DFT results

monoclinic Ta₂PdS₆ in No. 12, In_Pd defect, on 1 of 5 sublattice sites by LDA → mean density of states in a window of roughly ±0.4 eV centred on EF 0.136 states/eV per atom
tetragonal V₄Ru₃Co(110) slab in No. 123, thickness t = 4.2 Å by PBEsol → work function 4.7 eV
C3N in Cmmm, neutral C-on-N antisite, 32-atom cell, C-rich by rVV10 (remark: doubtful) → formation energy E_f 2.7 eV
trigonal RbMnO₆I in No. 149, neutral Hᵢ defect, pure-element reservoirs, 27-atom supercell by PBEsol → formation energy E_f -0.7 eV
Au4Ag3In2, (001) film, about 8 Å thick (on the ordered crystal's own axes), with Sn for the outermost Ag by PBEsol → mean density of states in a window of roughly ±0.2 eV centred on EF 0.371 states/eV per atom
S in P212121, neutral S vacancy (site 1 of 4), 32-atom cell, from the pure elements by HSE06+D3(BJ) (remark: doubtful: it includes the strain energy of another functional's geometry) → formation energy E_f 0.2 eV
monoclinic CoP₂O₇ in No. 5, neutral V_O defect (site 1 of 4), 30-atom host supercell by r²SCAN (remark: doubtful) → net magnetic moment of the simulation cell (spin only) 13 μB
Li2CuAgO4 in Pmm2 by SevenNet-l3i5 (machine-learned potential) → average volume per atom 12 Å³ per atom
cubic CaZrF₆(001) slab in No. 225, thickness t = 12.8 Å by LDA (remark: doubtful: it includes the strain energy of another functional's geometry) → surface energy 0.4 J m-2
monoclinic PbCdSn₂S₄ in No. 6, two-dimensional crystal, 1-layer-thick film by LDA (remark: doubtful) → electron affinity (EA) 3.4 eV
AuSb2F12 in P-1 by SevenNet-0 (machine-learned potential) (remark: doubtful: it includes the strain energy of another functional's geometry) → ΔHf -1.9 eV/atom
monoclinic MoVSe₂Te₂ in No. 6, two-dimensional crystal, 1-layer-thick film by r²SCAN (remark: doubtful) → work function 5.7 eV
ThSi2-type YSi₂, Ga_Si defect, on 1 of 36 sublattice sites by r2SCAN+SOC → energy of substitution -0.4 eV
monoclinic Zn₃Al₂Si₃N₈ in No. 6, C_N defect (site 7 of 8), 6.25% C doping by r²SCAN → cell parameter a 5.388 angstrom, b-axis length 3.059 angstrom, c-axis length 10.28 angstrom, ⟨dNN⟩ (dopant site, 4-fold coordination) 1.912 angstrom, ΔV/V (per-atom volumes) -0.319 %
hexagonal TiPdGe(112̄0) slab in No. 187, thickness t = 8.5 Å by rMS-RPBEl → mean density of states in a window of roughly ±0.2 eV centred on EF 0.723 states/eV per atom
hexagonal Ba₃CrN₃(0001) slab in No. 176, thickness t = 5.4 Å by PBEsol → surface energy 0.5 J m-2
Nb2AlC MAX phase in P63/mmc, Cr substituting for Nb, 1 in 16 by r²SCAN → cell parameter a 3.095 angstrom, c-axis length 13.84 angstrom, ⟨dNN⟩ (dopant site, 3-fold coordination) 2.037 angstrom, ΔV/V (per-atom volumes) -1.386 %
tetragonal AcZnPO in No. 129, Si_P defect, on 1 of 8 sublattice sites by BEEF-vdW → energy of substitution 1.8 eV
monoclinic EuI₂(001) slab in No. 14, thickness t = 7.7 Å by PBEsol → magnetic moment per atom 2.3 μ_B/atom
tetragonal Cu₈Sn(001) slab in No. 139, thickness t = 5.6 Å by HSE06 (remark: doubtful: it includes the strain energy of another functional's geometry) → surface energy 1.2 J m-2
monoclinic Si₅C₃Sn₂ in No. 8 by rSCAN (remark: doubtful: it includes the strain energy of another functional's geometry) → ΔHf 0.3 eV/atom
orthorhombic ordered In₀.₅Ga₀.₅P₀.₅Sb₀.₅(100) slab in No. 25, thickness t = 14.7 Å by r2SCAN+rVV10 → electron affinity (EA) 4.2 eV
Hf2FeIr in Fm-3m, Mn substituting for Fe, 1 in 8 by r²SCAN → energy of substitution 0.2 eV
tetragonal MgCd₅Te₆ in No. 115, neutral Cdᵢ defect, 24-atom host supercell by DD-r2SCANH → computed energy separation between the highest filled and lowest empty states 0.000 eV